First-principles data

| Formula | Space group | Functional | Result |
|---|---|---|---|
| CdMg<sub>5</sub>S<sub>4</sub>Te<sub>2</sub> | P3m1 | DFT-PBEsol | second-order elastic constant C<sub>13</sub> 35.61 GPa; second-order elastic constant C<sub>33</sub> 70.91 GPa; second-order elastic constant C<sub>44</sub> 11.09 GPa; isotropic Poisson ratio (VRH) 0.368; polycrystalline longitudinal elastic wave velocity v<sub>l</sub> 4.521 km s⁻¹; polycrystalline transverse sound velocity 2.067 km s⁻¹ |
| Bi<sub>3</sub>O<sub>4</sub>Br | P4/mmm | PBEsol+D3 | second-order elastic constant C<sub>13</sub> 39.53 GPa; second-order elastic constant C<sub>33</sub> 85.78 GPa; second-order elastic constant C<sub>44</sub> 28.38 GPa; isotropic Poisson ratio (VRH) 0.290; polycrystalline longitudinal elastic wave velocity v<sub>l</sub> 3.655 km s⁻¹; polycrystalline transverse sound velocity 1.989 km s⁻¹ |
| MgHg<sub>3</sub>S<sub>4</sub> (magnesium mercury sulfide) | I-42m | DFT-PBEsol | second-order elastic constant C<sub>13</sub> 53.45 GPa; second-order elastic constant C<sub>33</sub> 70.84 GPa; second-order elastic constant C<sub>44</sub> 24.26 GPa; isotropic Poisson ratio (VRH) 0.376; polycrystalline longitudinal elastic wave velocity v<sub>l</sub> 3.570 km s⁻¹; polycrystalline transverse sound velocity 1.593 km s⁻¹ |
| cesium dibromoiodide (CsIBr<sub>2</sub>) | R-3m | DFT-HSE06 | second-order elastic constant C<sub>13</sub> 3.66 GPa; second-order elastic constant C<sub>33</sub> 17.66 GPa; second-order elastic constant C<sub>44</sub> 3.57 GPa; isotropic Poisson ratio (VRH) 0.308; polycrystalline longitudinal elastic wave velocity v<sub>l</sub> 1.738 km s⁻¹; polycrystalline transverse sound velocity 0.915 km s⁻¹ |
| HfRh2Cu | P4/mmm | DFT-PBEsol | second-order elastic constant C<sub>13</sub> 182.5 GPa; second-order elastic constant C<sub>33</sub> 299.8 GPa; second-order elastic constant C<sub>44</sub> 120.8 GPa; Drude plasma energy ħω_p averaged over directions 4.203 eV; ab-plane unscreened plasma frequency 4.517 eV; bare c-axis plasma frequency ω<sub>p</sub>,c 3.490 eV |
| SrMgSe<sub>2</sub> (strontium magnesium selenide) | R-3m | DFT-PBEsol | second-order elastic constant C<sub>13</sub> 35.32 GPa; second-order elastic constant C<sub>33</sub> 93.68 GPa; second-order elastic constant C<sub>44</sub> 34.93 GPa; isotropic Poisson ratio (VRH) 0.263; polycrystalline longitudinal elastic wave velocity v<sub>l</sub> 4.563 km s⁻¹; polycrystalline transverse sound velocity 2.588 km s⁻¹ |
| CaZnGeSe<sub>4</sub> | I-4 | DFT-PBEsol | second-order elastic constant C<sub>13</sub> 14.77 GPa; second-order elastic constant C<sub>33</sub> 18.52 GPa; second-order elastic constant C<sub>44</sub> 12.68 GPa; isotropic Poisson ratio (VRH) 0.354; polycrystalline longitudinal elastic wave velocity v<sub>l</sub> 2.610 km s⁻¹; polycrystalline transverse sound velocity 1.242 km s⁻¹ |
| Ga<sub>4</sub>AlSb<sub>5</sub> (gallium aluminum antimonide) | I-4 | DFT-PBEsol | second-order elastic constant C<sub>13</sub> 37.86 GPa; second-order elastic constant C<sub>33</sub> 81.43 GPa; second-order elastic constant C<sub>44</sub> 39.12 GPa; isotropic Poisson ratio (VRH) 0.253; empirical-model Hv 4.669 GPa; polycrystalline longitudinal elastic wave velocity v<sub>l</sub> 4.202 km s⁻¹ |
| RhAl<sub>3</sub>S<sub>6</sub> (rhodium aluminum sulfide) | R-3 | DFT (LDA) | second-order elastic constant C<sub>13</sub> 54.29 GPa; second-order elastic constant C<sub>33</sub> 122.9 GPa; second-order elastic constant C<sub>44</sub> 53.07 GPa; isotropic Poisson ratio (VRH) 0.244; polycrystalline longitudinal elastic wave velocity v<sub>l</sub> 6.521 km s⁻¹; polycrystalline transverse sound velocity 3.795 km s⁻¹ |
| intermetallic Mg<sub>2</sub>Y | P6/mmm | HISS | second-order elastic constant C<sub>13</sub> 22.50 GPa; second-order elastic constant C<sub>33</sub> 62.21 GPa; second-order elastic constant C<sub>44</sub> 25.16 GPa; isotropic Poisson ratio (VRH) 0.206; polycrystalline longitudinal elastic wave velocity v<sub>l</sub> 5.354 km s⁻¹; polycrystalline transverse sound velocity 3.257 km s⁻¹ |
| intermetallic Ta<sub>3</sub>In | P4/mmm | SOGGA | second-order elastic constant C<sub>13</sub> 130.3 GPa; second-order elastic constant C<sub>33</sub> 228.5 GPa; second-order elastic constant C<sub>44</sub> 109.3 GPa; isotropic Poisson ratio (VRH) 0.293; polycrystalline longitudinal elastic wave velocity v<sub>l</sub> 4.386 km s⁻¹; polycrystalline transverse sound velocity 2.373 km s⁻¹ |
| TePBr | P3m1 | DFT (LDA) | second-order elastic constant C<sub>13</sub> 19.58 GPa; second-order elastic constant C<sub>33</sub> 43.16 GPa; second-order elastic constant C<sub>44</sub> 17.95 GPa; isotropic Poisson ratio (VRH) 0.243 |
| Ga<sub>2</sub>AlP<sub>2</sub>As | I-4m2 | DFT-PBEsol | second-order elastic constant C<sub>13</sub> 58.67 GPa; second-order elastic constant C<sub>33</sub> 122.3 GPa; second-order elastic constant C<sub>44</sub> 60.16 GPa; isotropic Poisson ratio (VRH) 0.255; empirical-model Hv 7.129 GPa; polycrystalline longitudinal elastic wave velocity v<sub>l</sub> 5.998 km s⁻¹ |
| MgZn<sub>5</sub>Se<sub>6</sub> (magnesium zinc selenide) | P3m1 | DFT-PBEsol | second-order elastic constant C<sub>13</sub> 37.28 GPa; second-order elastic constant C<sub>33</sub> 112.5 GPa; second-order elastic constant C<sub>44</sub> 20.15 GPa; isotropic Poisson ratio (VRH) 0.321; polycrystalline longitudinal elastic wave velocity v<sub>l</sub> 4.363 km s⁻¹; polycrystalline transverse sound velocity 2.241 km s⁻¹ |
| KScS2 | P-3m1 | DFT-HSE06 | second-order elastic constant C<sub>13</sub> 21.48 GPa; second-order elastic constant C<sub>33</sub> 109.5 GPa; second-order elastic constant C<sub>44</sub> 24.18 GPa; isotropic Poisson ratio (VRH) 0.250; polycrystalline longitudinal elastic wave velocity v<sub>l</sub> 5.942 km s⁻¹; polycrystalline transverse sound velocity 3.431 km s⁻¹ |
| KN3 | R-3m | WC | second-order elastic constant C<sub>13</sub> 16.10 GPa; second-order elastic constant C<sub>33</sub> 48.41 GPa; second-order elastic constant C<sub>44</sub> 2.71 GPa; isotropic Poisson ratio (VRH) 0.384; polycrystalline longitudinal elastic wave velocity v<sub>l</sub> 3.823 km s⁻¹; polycrystalline transverse sound velocity 1.657 km s⁻¹ |
| TiZn<sub>2</sub>Sb (titanium zinc antimonide) | I-4m2 | DFT-PBEsol | second-order elastic constant C<sub>13</sub> 55.47 GPa; second-order elastic constant C<sub>33</sub> 197.7 GPa; second-order elastic constant C<sub>44</sub> 63.15 GPa; Drude plasma energy ħω_p averaged over directions 3.767 eV; ab-plane unscreened plasma frequency 4.022 eV; bare c-axis plasma frequency ω<sub>p</sub>,c 3.196 eV |
| Mo₂SSeTe₂ | R3m, rhombohedral | rVV10 | second-order elastic constant C<sub>13</sub> 17.97 GPa; second-order elastic constant C<sub>33</sub> 52.71 GPa; second-order elastic constant C<sub>44</sub> 16.65 GPa; isotropic Poisson ratio (VRH) 0.239 |
| CaRh<sub>2</sub>O<sub>6</sub> (calcium rhodium oxide) | P-31m | DFT-PBEsol | second-order elastic constant C<sub>13</sub> 66.82 GPa; second-order elastic constant C<sub>33</sub> 87.48 GPa; second-order elastic constant C<sub>44</sub> 43.48 GPa; largest single-site spin moment (m<sub>max</sub>) 0.442 Bohr magnetons; isotropic Poisson ratio (VRH) 0.316; polycrystalline longitudinal elastic wave velocity v<sub>l</sub> 5.552 km s⁻¹ |
| intermetallic LaMgAuAg | R3m | DFT-PBEsol | second-order elastic constant C<sub>13</sub> 52.60 GPa; second-order elastic constant C<sub>33</sub> 75.72 GPa; second-order elastic constant C<sub>44</sub> 29.56 GPa; Drude plasma energy ħω_p averaged over directions 5.041 eV; ab-plane unscreened plasma frequency 5.601 eV; bare c-axis plasma frequency ω<sub>p</sub>,c 3.674 eV |
| Cs2K2ZnBi2 | R-3m | DFT (LDA) | second-order elastic constant C<sub>13</sub> 5.73 GPa; second-order elastic constant C<sub>33</sub> 34.83 GPa; second-order elastic constant C<sub>44</sub> 3.70 GPa; isotropic Poisson ratio (VRH) 0.309; polycrystalline longitudinal elastic wave velocity v<sub>l</sub> 2.288 km s⁻¹; polycrystalline transverse sound velocity 1.202 km s⁻¹ |
| In2PbF4 | I4/mmm | r²SCAN+rVV10 | second-order elastic constant C<sub>13</sub> 21.53 GPa; second-order elastic constant C<sub>33</sub> 42.80 GPa; second-order elastic constant C<sub>44</sub> 21.52 GPa; isotropic Poisson ratio (VRH) 0.277 |
| MgAs<sub>2</sub> (magnesium arsenide) | I4<sub>1</sub>22 | PBEsol+D3 | second-order elastic constant C<sub>13</sub> 34.61 GPa; second-order elastic constant C<sub>33</sub> 91.35 GPa; second-order elastic constant C<sub>44</sub> 25.11 GPa; isotropic Poisson ratio (VRH) 0.344 |
| NaYBi<sub>2</sub>O<sub>6</sub> (sodium yttrium bismuth oxide) | R3 | DFT-PBEsol | second-order elastic constant C<sub>13</sub> 68.07 GPa; second-order elastic constant C<sub>33</sub> 119.3 GPa; second-order elastic constant C<sub>44</sub> 45.14 GPa; isotropic Poisson ratio (VRH) 0.312; polycrystalline longitudinal elastic wave velocity v<sub>l</sub> 4.768 km s⁻¹; polycrystalline transverse sound velocity 2.494 km s⁻¹ |
| TaVIr2 | I-4m2 | DFT-PBEsol | second-order elastic constant C<sub>13</sub> 220.1 GPa; second-order elastic constant C<sub>33</sub> 416.2 GPa; second-order elastic constant C<sub>44</sub> 121.1 GPa; isotropic Poisson ratio (VRH) 0.343; polycrystalline longitudinal elastic wave velocity v<sub>l</sub> 4.996 km s⁻¹; polycrystalline transverse sound velocity 2.442 km s⁻¹ |
| Ag<sub>4</sub>TiTe<sub>4</sub> (silver titanium telluride) | I-42m | HISS+SOC | second-order elastic constant C<sub>13</sub> 28.93 GPa; second-order elastic constant C<sub>33</sub> 47.23 GPa; second-order elastic constant C<sub>44</sub> 12.01 GPa; isotropic Poisson ratio (VRH) 0.341; polycrystalline longitudinal elastic wave velocity v<sub>l</sub> 2.933 km s⁻¹; polycrystalline transverse sound velocity 1.442 km s⁻¹ |
| intermetallic NbPd<sub>2</sub>Al | P4/mmm | HISS | second-order elastic constant C<sub>13</sub> 170.1 GPa; second-order elastic constant C<sub>33</sub> 257.4 GPa; second-order elastic constant C<sub>44</sub> 115.5 GPa; isotropic Poisson ratio (VRH) 0.331; polycrystalline longitudinal elastic wave velocity v<sub>l</sub> 5.623 km s⁻¹; polycrystalline transverse sound velocity 2.824 km s⁻¹ |
| Sn<sub>3</sub>VS<sub>7</sub>Te | P3m1 | rVV10 | second-order elastic constant C<sub>13</sub> 15.61 GPa; second-order elastic constant C<sub>33</sub> 34.11 GPa; second-order elastic constant C<sub>44</sub> 9.47 GPa; largest single-site spin moment (m<sub>max</sub>) 1.302 Bohr magnetons; isotropic Poisson ratio (VRH) 0.276 |
| Li2BaTe2 | P-3m1 | DFT-PBEsol | second-order elastic constant C<sub>13</sub> 19.09 GPa; second-order elastic constant C<sub>33</sub> 56.39 GPa; second-order elastic constant C<sub>44</sub> 19.12 GPa; isotropic Poisson ratio (VRH) 0.249; polycrystalline longitudinal elastic wave velocity v<sub>l</sub> 3.409 km s⁻¹; polycrystalline transverse sound velocity 1.971 km s⁻¹ |
| Ba4SrO5 | I4/m | DFT-PBEsol | second-order elastic constant C<sub>13</sub> 48.65 GPa; second-order elastic constant C<sub>33</sub> 139.0 GPa; second-order elastic constant C<sub>44</sub> 36.56 GPa; isotropic Poisson ratio (VRH) 0.284; polycrystalline longitudinal elastic wave velocity v<sub>l</sub> 4.698 km s⁻¹; polycrystalline transverse sound velocity 2.580 km s⁻¹ |
| GaGeO3 | P-31m | DFT-PBEsol | second-order elastic constant C<sub>13</sub> 68.11 GPa; second-order elastic constant C<sub>33</sub> 174.6 GPa; second-order elastic constant C<sub>44</sub> 38.33 GPa; isotropic Poisson ratio (VRH) 0.300; polycrystalline longitudinal elastic wave velocity v<sub>l</sub> 6.341 km s⁻¹; polycrystalline transverse sound velocity 3.386 km s⁻¹ |
| intermetallic RuRh<sub>3</sub> | P-6m2 | DFT-PBEsol | second-order elastic constant C<sub>13</sub> 189.7 GPa; second-order elastic constant C<sub>33</sub> 556.0 GPa; second-order elastic constant C<sub>44</sub> 89.11 GPa; isotropic Poisson ratio (VRH) 0.311; polycrystalline longitudinal elastic wave velocity v<sub>l</sub> 6.183 km s⁻¹; polycrystalline transverse sound velocity 3.239 km s⁻¹ |